First-principles data

According to PBEsol, the (11-20) surface of LaZrNi2Ge2 [P-3m1] (8.3 Å film) has a work function of 3.95 eV.
At the r²SCAN+SOC level, the (010) surface plane of Ta5Sn [Cmmm, #65] (slab thickness = 13.7 Å) shows a work function of 4.96 eV.
According to HSE06, a slab model of the (10-10) surface of PdAuSb2 (thickness of about 15 Å, with substitution of the outermost Sb by As) has a work function of 4.91 eV.
At the vdW-DF-cx level, a (10-10) film of MnNi5 (about 7 Å thick ({11-20} on the underlying hexagonal axes), with Pt for the outermost Ni) shows a work function of 5.27 eV.
According to LDA, the (110) surface plane of Ag4Zn5Al [P4/mmm, #123] (slab thickness = 5.9 Å) has a work function of 4.64 eV.
At the HSE06 level, a (110) film of Pd2InAl (about 9 Å thick, with Zn for the outermost Al) shows a work function of 4.59 eV.
According to r²SCAN+SOC, the (001) surface plane of TaNbGe [Pnma, #62] (slab thickness = 8.4 Å) has a work function of 4.34 eV.
According to HSE06, the (110) surface plane of Ti4PtZn [P4/mmm, #123] (slab thickness = 8.8 Å) has a work function of 4.22 eV.
At the PBEsol level, the (101) surface plane of V3B2 [P4/mbm, #127] (slab thickness = 9.2 Å) shows a work function of 3.95 eV.
At the SOGGA level, the (10-10) surface plane of Y2Cu6Al [P-3m1, #164] (slab thickness = 13.9 Å) shows a work function of 3.14 eV.
At the MS-B86bl level, the (11-20) surface plane of LaNi2Ga [R-3m, #166] (slab thickness = 12.4 Å) shows a work function of 3.36 eV.
At the HSE03 level, the (010) surface of FePd2Ni6 [C2/m] (3.6 Å film) (remark: doubtful) shows a work function of 4.49 eV.
According to PBEsol, the (100) surface of Mg8In3 [C2/m] (9.6 Å film) has a work function of 3.71 eV.
According to r²SCAN+SOC, the (001) surface plane of gallium monoxide (GaO) [P4_12_12, #92] (slab thickness = 13.5 Å) has a work function of 5.41 eV.
At the HISS level, the (100) surface plane of Hf2Au2In [P4_2/mnm, #136] (slab thickness = 11.2 Å) shows a work function of 4.35 eV.
At the PBEsol level, the (100) surface of Fe7Ni3 [C2/m] (18.8 Å film) shows a work function of 4.44 eV.
At the r2SCAN level, the (100) surface plane of IrPd2Zn5 [I4/mmm, #139] (slab thickness = 9.7 Å) shows a work function of 4.65 eV.
At the r2SCAN level, the (110) surface plane of Fr2Ni3S4 [Fmmm, #69] (slab thickness = 7.6 Å) shows a work function of 3.44 eV.
At the PBEsol level, a substitutional tellurium impurity at the sulfur site (Te_{S}) (next to 2 Sn and 1 Ti) in a sheet of TiSn3S2Se6 (12.5% Te doping) shows a work function of 5.76 eV.
At the PBEsol level, the (100) surface of BaScSn [P4/nmm] (5.0 Å film) shows a work function of 2.56 eV.
According to r2SCAN, the (110) surface plane of Ru2Co2NiSi10 [C2/m, #12] (slab thickness = 9.1 Å) has a work function of 4.89 eV.
At the HSE06 level, the (110) surface of Sr2MgSn [Fm-3m] (8.5 Å film) shows a work function of 3.10 eV.
At the r2SCAN level, a slab model of the (11-20) surface of FePt2Au (thickness of about 8 Å, with substitution of the outermost Au by Ag) shows a work function of 4.63 eV.
According to r2SCAN, the (101) surface plane of NiAlNO [P4/nmm, #129] (slab thickness = 9.4 Å) has a work function of 4.10 eV.
At the r²SCAN+rVV10 level, the (001) surface plane of TiV3 [Cmcm, #63] (slab thickness = 10.5 Å) shows a work function of 4.68 eV.
According to r2SCAN, the (100) surface plane of Ag5Al3 [C2/m, #12] (slab thickness = 13.9 Å) has a work function of 4.26 eV.
According to TM, the (001) surface of Fe4Pt3Pd2 [C2/m] (7.7 Å film) has a work function of 4.85 eV.
According to PBEsol, the (100) surface plane of La6CN2 [P-1, #2] (slab thickness = 10.7 Å) has a work function of 2.44 eV.
At the HSE06 level, the (001) surface plane of ScPdSi [Pnma, #62] (slab thickness = 7.5 Å) shows a work function of 3.45 eV.
At the v2-sregTM level, the (110) surface plane of Pt4Cu [I4/m, #87] (slab thickness = 12.9 Å) shows a work function of 5.35 eV.
According to r²SCAN+D3(BJ)-ATM, the (110) surface plane of Sr2MgZn [Fm-3m, #225] (slab thickness = 11.2 Å) has a work function of 2.82 eV.
At the PBEsol level, the (11-20) surface plane of AgSn2Sb [R-3m, #166] (slab thickness = 6.3 Å) (remark: doubtful: the cell's symmetry or starting geometry may have kept it from a lower structure) shows a work function of 4.18 eV.